Computed values

Calculations on the (100) surface of CdGaNO [Pca21] (11.6 Å film) with r2SCAN yield a surface energy σ of 1.29 J m⁻².
Calculations on the (101) tetragonal U₃Si surface (slab thickness = 4.8 Å) with LDA (remark: doubtful: it includes the strain energy of another functional's geometry) yield a surface energy σ of 1.95 J m⁻².
Calculations on the (10-10) hexagonal Laves phase HfFe₂ surface (slab thickness = 8.4 Å) with MACE-MPA-0 (machine-learned potential) yield a surface energy σ of 2.34 J m⁻².
Calculations on the (010) BeZn₂S₃ surface [Imm2] (slab thickness = 21.9 Å) with PET-OMAD-S+D3(BJ) (machine-learned potential) yield a surface energy σ of 0.86 J m⁻².
With r2SCAN+SOC, we obtain for the (001) PdNi₂Sn₄ surface [C2/m] (slab thickness = 10.1 Å) (remark: doubtful: it includes the strain energy of another functional's geometry) a surface energy σ of 1.02 J m⁻².
With r2SCAN, we obtain for the (001) RbMnO₄ surface [Pnma] (slab thickness = 3.8 Å) a surface energy σ of 0.14 J m⁻².
With r2SCAN, we obtain for the (001) NiTa₂O₆ surface [P4₂/mnm] (slab thickness = 18.0 Å) a surface energy σ of 2.54 J m⁻².
Calculations on the (101) NbSiSb surface [P4/nmm] (slab thickness = 6.6 Å) with r2SCAN yield a surface energy σ of 1.67 J m⁻².
Calculations on the (11-20) Ag₃Al surface [R-3m] (slab thickness = 7.2 Å) with PBEsol yield a surface energy σ of 1.12 J m⁻².
Calculations on the (11-20) surface of KRhF6 [R-3] (3.7 Å film) with HSE06 yield a surface energy σ of 0.07 J m⁻².
With HSE06, we obtain for the (010) YCuO₃ surface [Pbcm] (slab thickness = 18.2 Å) a surface energy σ of 1.10 J m⁻².
With PBEsol, we obtain for the (100) CaPd₂Sn surface [Pmmn] (slab thickness = 11.4 Å) a surface energy σ of 1.03 J m⁻².
Calculations on the (010) HgSnS surface [P2₁/m] (slab thickness = 11.9 Å) with rMS-RPBEl (remark: doubtful: it includes the strain energy of another functional's geometry) yield a surface energy σ of 0.19 J m⁻².
With MACE-MPA-0 (machine-learned potential), we obtain for the (001) NiSe₂ surface [I4₁/amd] (slab thickness = 9.7 Å) a surface energy σ of 0.35 J m⁻².
With HSE06, we obtain for the (11-20) BaSbAs surface [P3m1] (slab thickness = 9.6 Å) (remark: doubtful: it includes the strain energy of another functional's geometry) a surface energy σ of 0.30 J m⁻².
With r2SCAN+rVV10, we obtain for the (0001) NiGeO₃ surface [R-3] (slab thickness = 13.6 Å) a surface energy σ of 1.25 J m⁻².
Calculations on the (010) surface of OsTe2 [Pnnm] (9.6 Å film) with HSE06 (remark: doubtful: it includes the strain energy of another functional's geometry) yield a surface energy σ of 1.26 J m⁻².
Calculations on the (10-10) IrRh₂CoAl₄ surface [R-3m] (slab thickness = 3.6 Å) with PBEsol yield a surface energy σ of 2.60 J m⁻².
Calculations on the (101) surface of CaWO4 [I41/a] (4.7 Å film) with vdW-DF-C09 (remark: doubtful: it includes the strain energy of another functional's geometry) yield a surface energy σ of 0.83 J m⁻².
With WC, we obtain for the (110) Y₅ScAl₄ surface [P4/mmm] (slab thickness = 10.1 Å) (remark: doubtful: it includes the strain energy of another functional's geometry) a surface energy σ of 1.28 J m⁻².
Calculations on the (110) MgSc₃Pd₂ surface [P4/mmm] (slab thickness = 7.1 Å) with r2SCAN+D3(BJ)-ATM yield a surface energy σ of 1.41 J m⁻².
With HSE12s, we obtain for the (110) Rb₂Co₂NiS₄ surface [Fmmm] (slab thickness = 9.8 Å) (remark: doubtful: it includes the strain energy of another functional's geometry) a surface energy σ of 0.56 J m⁻².
With HSE06, we obtain for the (110) Hf₃Zr₆N surface [Cmc2₁] (slab thickness = 8.3 Å) (remark: doubtful: it includes the strain energy of another functional's geometry) a surface energy σ of 1.92 J m⁻².
Calculations on the (110) Zr₂Ag₃ surface [I4/mmm] (slab thickness = 9.5 Å) with HSE06 (remark: doubtful: it includes the strain energy of another functional's geometry) yield a surface energy σ of 1.48 J m⁻².
With PBEsol, we obtain for the (100) AgCu₂Al₂ surface [P4/mbm] (slab thickness = 10.7 Å) a surface energy σ of 1.28 J m⁻².
Calculations on the (100) surface of SrVCoP2 [I-4m2] (3.8 Å film) with WC (remark: doubtful: it includes the strain energy of another functional's geometry) yield a surface energy σ of 1.57 J m⁻².
Calculations on the (100) ScPtIn₂ surface [I4/mmm] (slab thickness = 11.2 Å) with r2SCAN+SOC (remark: doubtful: it includes the strain energy of another functional's geometry) yield a surface energy σ of 0.95 J m⁻².
Calculations on the (11-20) Y₃Sb₂Te surface [P-3m1] (slab thickness = 8.6 Å) with r2SCAN yield a surface energy σ of 1.03 J m⁻².
With HSE06, we obtain for the (001) surface of Sc3Se [Cmcm] (4.2 Å film) (remark: doubtful: it includes the strain energy of another functional's geometry) a surface energy σ of 1.53 J m⁻².
With rev-vdW-DF2, we obtain for the (100) SrAs surface [Immm] (slab thickness = 6.9 Å) (remark: doubtful: it includes the strain energy of another functional's geometry) a surface energy σ of 0.78 J m⁻².
Calculations on the (11-20) CsLaTe₂ surface [R-3m] (slab thickness = 9.4 Å) with PET-OMat-S+D3(BJ) (machine-learned potential) yield a surface energy σ of 0.50 J m⁻².
With PBEsol, we obtain for the (010) C54 TiGe₂ surface [Fddd] (slab thickness = 6.4 Å) a surface energy σ of 1.49 J m⁻².